Crystal; System; Theory; Remark; Result
the gas-phase reaction SiO → O + Si; -; r2SCAN+rVV10//PBE0-D3(BJ); not checked against measurements; 298 K enthalpy of reaction 785.8 kJ/mol
the gas-phase ligand exchange WCl6 + Si2H6 → WHCl5 + SiH3SiH2Cl; -; ωB97M-V//ωB97X-D3(BJ); not checked against measurements; "H(products) − H(reactants) at 298 K -18.7 kJ/mol; ΔG of reaction at 100 °C and 1 bar -36.7 kJ/mol; ΔG of reaction at 200 °C and 1 bar -41.4 kJ/mol; ΔG of reaction at 300 °C and 1 bar -46.0 kJ/mol; ΔG of reaction at 400 °C and 1 bar -50.6 kJ/mol"
gas-phase reaction Al(C2H5)2(dmap) → Al(C2H5)(dmap) + C2H5; dmap: 1-dimethylamino-2-propoxide; ωB97M(2)//PBE0-D3(BJ); not checked against measurements; 298 K enthalpy of reaction 343.2 kJ/mol
the gas-phase oxidative addition IrH(CO)3 + NH3 → IrH2(NH2)(CO)3; -; PW6B95-D3(BJ)//ωB97X-D3(BJ); the same calculation in ωB97M-V missed its lab check on transition metals' reaction enthalpies; H(products) − H(reactants) at 298 K 36.9 kJ/mol